r2SCAN+U predicts that AlMnO3 [P-1] has a bulk modulus of 211 GPa.

r2SCAN meta-GGA predicts that Sn2ZnBeAs4 [I-4] has a bulk modulus of 65 GPa.

r2SCAN meta-GGA gives NbTa3Si2 [Cmmm] a bulk modulus of 222 GPa.

r2SCAN meta-GGA predicts that Mg4Sr3ON4 [R-3m] has a bulk modulus of 100 GPa.

r2SCAN meta-GGA predicts that IrCoBaAs2 [P4/nmm] has a bulk modulus of 86 GPa.

r2SCAN meta-GGA gives InSc8Se3S9 [P-3m1] a bulk modulus of 27 GPa.

r2SCAN meta-GGA predicts that Pd2La [Pnma] has a bulk modulus of 93 GPa.

r2SCAN meta-GGA predicts that WB3 [P-6m2] has a bulk modulus of 312 GPa.

GGA-PBEsol gives AlReTi2 [Fm-3m] a bulk modulus of 183 GPa.

r2SCAN meta-GGA predicts that Ni4TiAs2 [P42/mnm] has a bulk modulus of 181 GPa.

r2SCAN meta-GGA gives Sr4GeTe2 [I-42d] a bulk modulus of 32 GPa.

r2SCAN+rVV10 gives Cd3AsCl3 [Pm] a bulk modulus of 21 GPa.

r2SCAN+rVV10 predicts that Y18CsN18 [P4/mmm] has a bulk modulus of 68 GPa.

r2SCAN meta-GGA gives W7Ti2N10 [P4/mmm] a bulk modulus of 346 GPa.

r2SCAN+rVV10 gives AlCdAg2CsS4 [P2/c] a bulk modulus of 16 GPa.

r2SCAN meta-GGA gives B7C2N7 [Cm] a bulk modulus of 131 GPa.